Simulation summary

## rutile (TiO2), Ga at the Ti position (Ga_Ti)
r²SCAN results
nearest-neighbour Ga–O distance, charge state +1: 1.85 Å
Ga off-site displacement, q = +1: 0.26 Å
nearest-neighbour Ga–O distance, charge state 0: 1.96 Å
Ga off-site displacement, q = 0: 0.03 Å
nearest-neighbour Ga–O distance, charge state -1: 1.97 Å
Ga off-site displacement, q = -1: 0.00 Å

## wurtzite BeO, Ga at the Be position (Ga_Be)
HSE results
nearest-neighbour Ga–O distance, charge state +1: 1.80 Å
Ga off-site displacement, q = +1: 0.03 Å
nearest-neighbour Ga–O distance, charge state -1: 2.01 Å
Ga off-site displacement, q = -1: 0.11 Å
nearest-neighbour Ga–O distance, charge state -3: 2.05 Å
Ga off-site displacement, q = -3: 0.32 Å

## MgAl2O4 spinel, Ga at the Mg position (Ga_Mg)
DD-RSH-CAM results
nearest-neighbour Ga–O distance, charge state +1: 1.85 Å
Ga off-site displacement, q = +1: 0.00 Å
nearest-neighbour Ga–O distance, charge state -1: 2.15 Å
Ga off-site displacement, q = -1: 0.01 Å

## cubic perovskite SrTiO3, Ga at the Sr position (Ga_Sr)
HSE results
nearest-neighbour Ga–O distance, charge state +1: 1.94 Å
Ga off-site displacement, q = +1: 1.08 Å
nearest-neighbour Ga–O distance, charge state -1: 2.66 Å
Ga off-site displacement, q = -1: 0.14 Å

## ZrO2 (Pca21), Ga on Zr's site
HSE results
remark: this charge state isn't settled
nearest-neighbour Ga–O distance, charge state +1: 1.86 Å
Ga off-site displacement, q = +1: 0.40 Å
nearest-neighbour Ga–O distance, charge state -1: 1.95 Å
Ga off-site displacement, q = -1: 0.20 Å
nearest-neighbour Ga–O distance, charge state -3: 2.15 Å
Ga off-site displacement, q = -3: 0.16 Å

## ordered PbZr0.5Ti0.5O3 (#160), Ga at the Ti position (Ga_Ti)
DD-RSH-CAM results
remark: this charge state isn't settled
nearest-neighbour Ga–O distance, charge state +3: 1.89 Å
Ga off-site displacement, q = +3: 0.34 Å
nearest-neighbour Ga–O distance, charge state +2: 1.81 Å
Ga off-site displacement, q = +2: 0.55 Å
nearest-neighbour Ga–O distance, charge state -1: 1.95 Å
Ga off-site displacement, q = -1: 0.04 Å

## Aurivillius-phase SrBi2Ta2O9 (#36), Ga at the Bi position (Ga_Bi)
DD-RSH-CAM results
nearest-neighbour Ga–O distance, charge state 0: 1.84 Å
Ga off-site displacement, q = 0: 1.65 Å
nearest-neighbour Ga–O distance, charge state -2: 2.21 Å
Ga off-site displacement, q = -2: 0.14 Å

## tetragonal PbTiO3, Ga at the Ti position (Ga_Ti)
r²SCAN results
nearest-neighbour Ga–O distance, charge state -1: 1.85 Å
Ga off-site displacement, q = -1: 0.08 Å

## HfSiO4 (I41/amd), Ga on Si's site
r²SCAN results
nearest-neighbour Ga–O distance, charge state 0: 1.76 Å
Ga off-site displacement, q = 0: 0.17 Å
nearest-neighbour Ga–O distance, charge state -1: 1.79 Å
Ga off-site displacement, q = -1: 0.00 Å
nearest-neighbour Ga–O distance, charge state -3: 1.81 Å
Ga off-site displacement, q = -3: 0.93 Å

## rhombohedral YOF (R-3m), Ga on Y's site
r²SCAN results
nearest-neighbour Ga–O distance, charge state 0: 1.89 Å
Ga off-site displacement, q = 0: 0.56 Å